Within vdW-DF-cx, cubic lutetium dihydride is found to have a longitudinal acoustic velocity (v$_{L}$) of 4.32 km s⁻¹, a transverse speed of sound of 2.53 km s⁻¹ and a Θ$_{D}$ of 382 K. Experiment gives it a Debye temperature of 361 K.